At the optB88-vdW on rev-vdW-DF2 geometries level, an ordered monolayer of the carboxylic acid C11H5F17O2 (R-COOH → RCOO* + ½ H2, R = 1H,1H,2H,2H-perfluorodecyl) on unmodified rhodium (111) (2-molecule cell, 3.22 molecules/nm²) (remark: not checked against measurements) shows a grafting energy per molecule from the vapour onto the ungrafted surface (favourable when negative) of -1.99 eV.
According to BEEF-vdW on rev-vdW-DF2 geometries, an ordered monolayer of the phosphonic acid C11H23O3P (R-PO(OH)2 → RPO3H* + ½ H2, R = undec-10-enyl) on pristine (110) face of RuAl (1-molecule cell, 3.99 molecules/nm²) (remark: not checked against measurements; r2SCAN+rVV10's magnetism here may be an artefact) has a grafting energy per molecule from the vapour onto the ungrafted surface (favourable when negative) of -2.01 eV and a work function of the bare surface of 4.90 eV.
According to BEEF-vdW on rev-vdW-DF2 geometries, an ordered monolayer of the thiol C4H10S (R-SH → RS* + ½ H2, R = butyl) on bare Re(0001) (3.81 molecules per nm², 1 per cell) (remark: not checked against measurements) has a grafting energy per molecule from the vapour onto the ungrafted surface (favourable when negative) of -1.89 eV and a work function of the bare surface of 5.23 eV.
At the r2SCAN+rVV10 on rev-vdW-DF2 geometries level, an ordered monolayer of the thiol C12H23F3S (R-SH → RS* + H*, R = 12,12,12-trifluorododecyl, H* on a surface anion) on clean rutile TiO$_2$(110) (1-molecule cell, 2.61 molecules/nm²) (remark: not checked against measurements; sensitive to the slab's thickness) shows a grafting energy per molecule from the vapour onto the ungrafted surface (favourable when negative) of -2.00 eV.
At the r2SCAN+rVV10 on rev-vdW-DF2 geometries level, an ordered monolayer of the phosphonic acid C12H24F3O3P (R-PO(OH)2 → RPO3H* + ½ H2, R = 12,12,12-trifluorododecyl) on unmodified platinum (111) (1-molecule cell, 3.75 molecules/nm²) (remark: not checked against measurements) shows a grafting energy per molecule from the vapour onto the ungrafted surface (favourable when negative) of -2.01 eV and a work function of the bare surface of 5.84 eV.
At the optB88-vdW on rev-vdW-DF2 geometries level, an ordered monolayer of the alcohol C10H5F17O (R-OH → RO* + H*, R = 1H,1H,2H,2H-perfluorodecyl, H* on a surface anion) on bare tetragonal SrTiO3(001), SrO-ended (2-molecule cell, 2.2 molecules/nm²) (remark: not checked against measurements) shows a grafting energy per molecule from the vapour onto the ungrafted surface (favourable when negative) of -2.64 eV.
At the BEEF-vdW on rev-vdW-DF2 geometries level, an ordered monolayer of the aminosilane C10H16F9NSi (O-H* + R-SiMe2(NMe2) → O-SiMe2R* + HNMe2, R = 1H,1H,2H,2H-perfluorohexyl) on OH-terminated α-quartz SiO$_2$(0001) with 9.7 geminal OH groups per nm² (2-molecule cell, 2.44 molecules/nm²) (remark: not checked against measurements) shows a grafting energy per molecule from the vapour onto the ungrafted surface (favourable when negative) of -0.88 eV.
According to rev-vdW-DF2, an ordered monolayer of the alcohol C10H5F17O (R-OH → RO* + ½ H2, R = 1H,1H,2H,2H-perfluorodecyl) on bare Al(111) (3.63 molecules per nm², 1 per cell) (remark: not checked against measurements; a thicker slab binds a little more weakly) has a grafting energy per molecule from the vapour onto the ungrafted surface (favourable when negative) of -1.69 eV and an area-normalised energy of reaction between the uncoated substrate and the vapour (negative when exothermic) of -6.1 eV/nm².